We ran DFT (r2SCAN) on Ge2Hf6Ni [I4/m, no. 87] and found that its volume is 18.8 Å³ per atom.

When RbLiS [P4/nmm] is calculated with G0W0 from r²SCAN, before the exciton, the computed band gap by G0W0, before the exciton is 4.80 eV.

When C2MgO6Tl [R-3, no. 148] is calculated with DFT (r2SCAN), the volume is 11.3 Å³ per atom.

We ran DFT (PBE) on BaKS4V [I-4, no. 82] and found that its magnetic moment is 0.00 μB per atom.

We ran DFT (r2SCAN) on Rh2ScSn2 [Pmmn, no. 59] and found that its volume is 19.1 Å³ per atom.

When LaYNiO4 [Cmc21] is calculated with DFT (r2SCAN), the largest atomic moment is 1.52 μB, the magnetisation is 0.00 T and the lead of parallel spins over the best other order is -163 meV per magnetic atom.

When Ba3Fe2O9Ru [P-3m1, no. 164] is calculated with DFT (r2SCAN), the formation energy is -2.19 eV per atom.

When AgCoP2Se6 [P2/c] is calculated with GW (G0W0 from r²SCAN), the computed band gap is 1.63 eV.

We ran rev-vdW-DF2 on LaF3 [P63/mmc] and found that its density is 5.91 g/cm³ and its energy above competing phases is 20 meV/atom. In the lab, LaF3 (P-3c1) shows a density of 6 g/cm³.

When Cr2NaS4 [C2/m, no. 12] is calculated with DFT (PBE), the volume is 19.3 Å³ per atom.

When TiNbGa2 [I4/mmm] (compare: mixture) is calculated with BEEF-vdW against the same mixture, the energy in BEEF-vdW above the mixture of its competing phases is 31 meV per atom.

We ran DFT (r2SCAN) on BF4Hg [C2, no. 5] and found that its volume is 15.2 Å³ per atom.